Computed values

breakup of surface-bound HCOOH into adsorbed HCO and OH fragments on the (110) face of molybdenum already carrying 2.7 CH2CHCH2 per square nanometer, surface cell area 1.12 nm² by optB88-vdW//rev-vdW-DF2 (remark: the same calculation in rev-vdW-DF2 missed its lab check on clean surfaces' barriers) -> reverse activation barrier from the separately adsorbed products 1.76 eV, apparent activation barrier, referenced to the gas-phase reactant -1.28 eV, transition-state energy relative to that on the clean surface, both referenced to the gas phase 0.22 eV
the reaction CH3OH* → CH2OH* + H* on Rh(111) precovered with 9.9 CO per nm², 1.01 nm² cell by RPBE//rev-vdW-DF2 (remark: the barrier may be too high, as the path starts above the reactants' lowest state) -> reverse activation barrier from the separately adsorbed products 0.18 eV, transition-state energy relative to that on the clean surface, both referenced to the gas phase 0.49 eV
H–H bond cleavage (H2* → 2 H*) on Ru(0001) at a Cp precoverage of 2.5 per nm², surface cell area 1.59 nm² by optB88-vdW//rev-vdW-DF2 (remark: the same calculation in rev-vdW-DF2 missed its lab check on clean surfaces' barriers; the top lies below the separated reactants or products) -> reverse activation barrier from the separately adsorbed products 0.97 eV, apparent activation barrier, referenced to the gas-phase reactant -0.37 eV